Calculated properties

At the DFT-r2SCAN level, H at the P position (H_P) in ordered Ga0.75Al0.25P (P-43m) (ordered alloy) shows a r_min(H–Al), charge state q = +2 of 1.66 Å, a Δr(H) from the lattice site, q = +2 of 0.61 Å, a r_min(H–Ga), charge state q = 0 of 1.80 Å, a Δr(H) from the lattice site, q = 0 of 1.25 Å, a r_min(H–Ga), charge state q = -1 of 1.60 Å and a Δr(H) from the lattice site, q = -1 of 1.22 Å.